Calculations on an O atom (bonded to 1 In and 2 Ga; 3.35 Å from the defect) at interstitial H (charge -1; as H on metal; nearest metals Ga at 1.6 Å, Ga at 2.0 Å, Ga at 2.9 Å, Ga at 3.0 Å and In at 3.1 Å) in amorphous In-Ga-O with In:Ga = 1:2 with DFT-r2SCAN (remark: such values missed their lab check; a learned potential made the glass; usually not the lowest form at this charge) yield a ¹⁷O QCC (C_Q) of 5.33 MHz and a quadrupolar asymmetry of 0.65.

Calculations on C on O's site with added H near the interface of amorphous SiO2 on amorphous InGaZnO4 (4.0 Å into the amorphous InGaZnO4 from interface 1) with DFT-r2SCAN (remark: one site in one model; one charge is only metastable; the passivant doesn't stay bonded at the defect; includes a wider rearrangement of the stack; an unsure charge correction; its depth differs with its charge; the same calculation in HSE06 missed its lab check) yield a defect level (+7/+6) above EV of a-InGaZnO4 of 3.15 eV and a defect level (+5/+4) above EV of a-InGaZnO4 of 4.37 eV.

Calculations on S on C's site next to vanadium (V, which isn't a vacancy) on Si's site in 4H-SiC (P63mc) (4H polytype, charge +2, spin 1/2, on the quasi-cubic site of C and the quasi-cubic site of Si, about Cs symmetry, nucleus: V with 4 C at 1.88 to 2.33 Å, 1 S at 2.38 Å and 1 Si at 2.61 Å, part of the defect and with the most spin) with DFT-HSE06 (remark: transition-metal guests' couplings missed their lab check; the orbital term is left out, and may be large) yield an isotropic part of the ⁵¹V A tensor of -121 MHz and a ⁵¹V anisotropic hyperfine coupling constant b (A∥ = A_iso + 2b) of -90.1 MHz.

Calculations on tantalum incorporated on the indium sublattice in hexagonal InN (charge +2) with DFT-HSE06 (remark: from a small supercell, whose images affect the defect strongly) yield a shortest Ta–N distance around Ta (×4) of 1.97 Å and a stretching force constant between tantalum and each of its 4 nearest nitrogen atoms of 15.7 eV/Å².

Calculations on a pair made of rhenium incorporated on the tungsten sublattice and the hydrogen interstitial in 2H-WSe2 (2H polytype, at the measured lattice, charge +1, C2v symmetry, local vibrational mode: the 3rd highest of 3) with RPBE yield a harmonic frequency calculated in the 72-atom host supercell with one k-point of 790 cm^-1.

With PBEsol on r²SCAN geometries, we obtain for solute Ta atoms in V2N (P-31m, no. 162) (rich limits set by the pure elements or spontaneous vacancies, ignoring other compounds) (remark: the same calculation in r2SCAN missed its lab check) an activation energy for V-vacancy-mediated diffusion at equilibrium under V-rich conditions, referenced to the most stable site of 5.67 eV and an activation energy for V-vacancy-mediated diffusion at equilibrium under N-rich conditions, referenced to the most stable site of 3.98 eV.

With r²SCAN+rVV10//rev-vdW-DF2, we obtain for the reaction SiH* → H* + Si* on Si-terminated Mo3Si(110) precovered with 17.7 F per nm² (1.35 nm² cell) (remark: not checked against measurements; the surface itself rearranges; the layer rearranges into a higher form than its reference, and a lower one may exist; an adsorbed state may be short-lived) a ΔEr (each adsorbed species calculated separately) of 0.81 eV.

With r²SCAN+rVV10, we obtain for the reaction Hf-O + HF → Hf-F + H-O of one molecule with one Hf-O bond in amorphous La2Hf2O7 (at one 2.27 Å bond picked for a low transition state, with the attacked Hf bonded to 6 O, and the leaving O to 2 Hf and 2 La at angles of 90°, 97° and 171° to the bond, before the molecule comes) (remark: a learned potential made the glass) a partial charge of the attacked hafnium from Bader analysis of 2.55 e and an AIM charge on the departing oxygen atom of -1.36 e.

With DFT-r2SCAN, we obtain for the 13 O atoms (those within 4 Å of the defect) at an O vacancy holding one H (charge +1; as H on metal; the missing O was bonded to 4 In; nearest metals In at 2.1 Å, In at 2.2 Å, In at 2.3 Å, In at 2.8 Å and In at 3.8 Å) in a-InGaZnO (In:Ga:Zn = 4:1:1) (remark: not checked against measurements; a learned potential made the glass; without the cell's charged background, about 0.2 eV higher per unit of positive charge) a mean initial-state O 1s core-level shift (CLS) in binding energy vs. the same atoms without the defect of 0.11 eV.

With PBEsol ΔSCF on r²SCAN+rVV10 geometries, we obtain for a surface Zn atom (bonded to 3 O, and to P of the adsorbate; 1.4 Å below the adsorbate-free surface's top heavy atom) beside intact adsorbed PH3 on hydroxylated (0001) slab of wurtzite ZnO (bridging OH: 5.6 nm⁻²) (coverage 0.92 per nm²) (remark: its lab check passed, but had no case like this; the slab has an unscreened polarization field; the slab's own field lowers the top's lines by roughly 0.2 eV against the substrate's; its calibration, in a metal, may not carry over; a bond of the surface opens) a Zn 2p3/2 core ionization energy (relative to the vacuum level of the surface with no adsorbate, calibrated using one experimental peak) of 1024.51 eV.

Calculations on the recoil ejection of Hf from the surface of hydroxylated monoclinic HfO2(-111), with 2.3 terminal OH and 2.3 bridging OH per nm², then modified (OH replaced by F: 3.1 per nm²) (kick along the outward normal to the Hf atom, which has 6 Hf-O and 1 Hf-F bonds to the surface and lies 2.01 Å below the highest atom, 1.31 nm² cell at 0 K) with HSE06 on r²SCAN geometries (remark: not checked against measurements) yield an energy to remove a neutral Hf atom to infinity without relaxation of 25.65 eV.

With ωB97M-V/C-PCM//B3LYP-D4, we obtain for the aqueous cleavage of the Ge-Si bond of GeH3-SiH3 (a cluster model of SiGe) by NH2O⁻ (3 further explicit waters, etchant at 1 mol/L, direct path with no adduct) (remark: this method missed its lab check; no saddle was found, so a constrained structure stands in for it) a TS1 Gibbs energy minus the sum of the isolated reactant Gibbs energies (Ge-O formation, Ge-Si scission, T = 25 °C) of 95.0 kJ mol⁻¹.

With HSE06 on r²SCAN+rVV10 geometries, we obtain for Si,Ti-codoped polar orthorhombic HfO2 (Pca2₁) with 3.12% Si and 3.12% Ti on the cation sites (stress-free, one quasi-random Hf30SiTiO64 cell, uniform polarization reversal with the polar and spacer layers swapping roles) (remark: not checked against measurements; may be too low, as this method's own top may lie elsewhere) a polarisation switching barrier of 13.8 meV per formula unit.

Calculations on the reaction Ga* + en(g) → Ga(en)* (en = ethylenediamine) at a top Ga atom (originally bonded to 3 F and 2 O) on fluorinated β-Ga2O3(010) with 11.6 F/nm² (1.37 nm² cell) with RPBE//r²SCAN+rVV10 (remark: not checked against measurements; the surface is metastable, as it has a lower form) yield a reaction energy of the ligand's uptake of -1.74 eV.

With PBE0-D3(BJ)//ωB97X-D3(BJ), we obtain for the gas-phase ion-pair formation e⁻ + CoCp(CO)(CNMe) → CoCp(CNMe)⁻ + CO⁺ + e⁻ (CNMe: methyl isocyanide) (remark: not checked against measurements; the double hybrid and the other functionals disagree) a thermodynamic threshold (T = 0 K) of 14.84 eV.

With LAK on r²SCAN geometries, we obtain for an O atom (bonded to 1 In, 1 Ga and 2 Zn; to 1 In, 1 Ga and 1 Zn without the defect; 2.73 Å from the defect) at interstitial H (charge -1; as H on metal; nearest metals Ga at 1.6 Å, Zn at 1.9 Å, Zn at 3.1 Å, In at 3.2 Å and In at 3.3 Å) in a-InGaZnO (In:Ga:Zn = 2:1:3) (remark: such values missed their lab check; a learned potential made the glass; usually not the lowest form at this charge; includes a lasting rearrangement of the glass) a ¹⁷O QCC (C_Q) of -2.46 MHz.

With HSE06 on r²SCAN geometries, we obtain for an In atom (bonded to 6 O at 2.15 to 2.28 Å) in a-InGaZnO (In:Ga:Zn = 1:4:1) (defect-free, quenched sample 4) (remark: such values missed their lab check, which had only other elements; a learned potential made the glass) a C_Q(¹¹⁵In) of 76 MHz.

Calculations on a pair made of fluorine incorporated on the oxygen sublattice and germanium incorporated on the aluminum sublattice in sapphire (Al2O3) (charge +1, spin 1/2, about C1 symmetry, nucleus: F with 3 Al at 1.82 to 2.12 Å, part of the defect, 2.3 Å from the atom with the most spin) with DFT-HSE06 (remark: this charge is never the stable one; in a test radical the isotropic part was over 25% off the all-electron value) yield a smallest-magnitude principal value of the ¹⁹F hyperfine tensor of 769 MHz, a ¹⁹F hyperfine A-tensor eigenvalue with the second-largest absolute value of 770 MHz, a largest-magnitude ¹⁹F HFC tensor principal component of 1092 MHz and a core-polarisation correction to a_iso(¹⁹F) of -58.9 MHz.

With DFT-r2SCAN, we obtain for a Zn atom (bonded to 4 O; 2.50 Å from the defect) at interstitial H (charge -1; as a hydroxyl; nearest metals Zn at 2.5 Å, Zn at 2.6 Å, Zn at 2.7 Å, Zn at 2.8 Å and Zn at 2.9 Å) in amorphous In-Zn-O with In:Zn = 1:2 (remark: such values missed their lab check; a learned potential made the glass; it may ionize in a larger cell; metals trap two of the electrons, and in HSE06 such forms are almost never as stable as charge +1; includes a lasting rearrangement of the glass) a ⁶⁷Zn C_Q of 25.4 MHz and a quadrupolar asymmetry of 0.84.

With ωB97M-V//r²SCAN+rVV10 with a CCSD(T) cluster correction, we obtain for the reaction O-H* + SbCl3 → O-SbCl2* + HCl (first ligand exchange) on α-cristobalite SiO2(101) with 4.9 Q3 silanols (single Si-OH) per nm² (1.63 nm² cell) (remark: r2SCAN+rVV10 missed its lab check on barriers) an activation energy from the adsorbed state of 0.67 eV, a ΔE‡ measured from the infinitely separated reactants of 0.00 eV, a backward barrier, largest climb from a minimum to a saddle of 0.23 eV and an overall reaction barrier, maximum energy rise from any state to a subsequent state, including product desorption of 0.75 eV.

With r²SCAN+rVV10, we obtain for the band of the scissor of CH2 bonded to C and three Ru (2 modes per cell) at the reacting site after the step ZnEt* → Zn* + Et* (earlier: ZnEt2 dissociates at its bond to Et) on bare Ru(0001) (1.0 nm² cell) (remark: such values missed their lab check in r2SCAN+rVV10; the product may have lower forms) a harmonic wave number of the lowest-energy mode in the band of 1193 cm^-1 and a highest harmonic frequency in the band of 1198 cm^-1.

With optB88-vdW//rev-vdW-DF2, we obtain for the reaction Si3H8* → SiH3SiHSiH3* + H* on Si-terminated NbSi2(10-12) precovered with 7.8 CH3 per nm² (1.53 nm² cell) (remark: not checked against measurements; the surface itself rearranges; it may split as it lands; the layer rearranges into a higher form than its reference, and a lower one may exist; an adsorbed state may be short-lived; may include a further rebuilding of the surface) a ΔEr (each adsorbed species calculated separately) of 0.67 eV.

With DFT-r2SCAN, we obtain for a pair made of a substitutional antimony impurity and the nitrogen interstitial in c-Si (in its lowest form at each charge) a minimum principal component of the elastic dipole tensor for q = 0 (positive = expansive) of 7.5 eV, a middle principal value of the elastic dipole tensor Pij at q = 0 (positive = expands the crystal) of 8.3 eV and a highest principal component of the elastic dipole tensor, P_max (charge state 0, positive for expansion of the host) of 18.8 eV.

With RPBE//rev-vdW-DF2, we obtain for the reaction Al(hfac)(CH3)* → Al(hfac)* + CH3* on Rh(100) (hfac: hexafluoroacetylacetonate) an activation barrier relative to the adsorbed reactant of 0.90 eV.

Calculations on the reaction Ta(HI)(NH)I4* → Ta(NH)I4* + HI* on N-terminated ε-TaN(10-11) with optB88-vdW//rev-vdW-DF2 (remark: this method puts whole depositions too far uphill) yield a ΔEr (each adsorbed species calculated separately) of -3.04 eV.

With r²SCAN+rVV10, we obtain for the reaction La* + 3 Cl* + NH3(g) → La vacancy + LaCl2(NH2)(g) + HCl(g) at a top La atom (originally bonded to 8 Cl) on (10-10) surface of LaCl3 (1.96 nm² cell) (remark: this method missed its lab check on which materials etch) a net reaction energy per atom removed of 6.31 eV.

With r²SCAN+rVV10, we obtain for an F atom (bonded to C, and to Mg of the surface; F-C 1.44 Å, F-surface Mg 2.22 Å; one of 2 alike) of intact adsorbed hexafluorobutadiene on clean (100)-oriented MgO surface (coverage 0.71 per nm²) (remark: at best metastable, as a reacted form is lower) a z coordinate relative to the highest non-hydrogen atom of the slab without adsorbate of 2.1 Å.

Calculations on the gas-phase dissociation SiMe3(hfac)⁺ (in loosely held pieces) → SiMe2(hfac)⁺ + CH3 (hfac: hexafluoroacetylacetonato) with ωB97M-V//ωB97X-D3(BJ) (remark: not checked against measurements) yield an energy change on dissociation at 0 K of 0.10 eV.

With harmonic transition-state theory on RPBE//rev-vdW-DF2, we obtain for the reaction Al(iPr-amd)I2* → AlI2* + iPr-amd* on Al/Cu-terminated η2-CuAl(001) (axes b < c < a) (iPr-amd: N,N'-diisopropylacetamidinate) a base-10 logarithm of the forward reaction rate constant in s⁻¹ at 200 °C of 7.3, a base-10 logarithm of the forward reaction rate constant in s⁻¹ at 300 °C of 8.2, a base-10 logarithm of the forward reaction rate constant in s⁻¹ at 400 °C of 8.8, a log10 of the reverse rate constant in s⁻¹ at 300 °C, per site at unit coverages of 4.8 and a log10 of the reactive sticking probability at 300 °C of -12.9.

Calculations on an In atom (bonded to 6 O at 2.07 to 2.52 Å) in amorphous In2O3 (defect-free, quenched sample 6) with DFT-r2SCAN (remark: such values missed their lab check, which had only other elements; a learned potential made the glass) yield a C_Q(¹¹⁵In) of 158 MHz and a quadrupolar asymmetry of 0.20.

Calculations on the decomposition of surface-bound H2O2 to 2 surface-bound OH fragments on the W(110) facet with r²SCAN+rVV10//rev-vdW-DF2 (remark: the same calculation in rev-vdW-DF2 missed its lab check; no saddle, as the path falls straight to the products; a reactant or product has no intact minimum) yield a maximum energy along the proposed reaction path, relative to the gas-phase reactant of -0.97 eV.

Calculations on technetium incorporated on the gallium sublattice in zinc-blende GaP (F-43m, no. 216) (charge -1, spin 1/2, about C3v symmetry, nucleus: Ga with 4 P at 2.37 Å, 3.81 Å from the atom with the most spin, mean of 6 alike) with PBEsol on HSE06 geometries yield a Voronoi spin population of the atom of 0.005 electrons.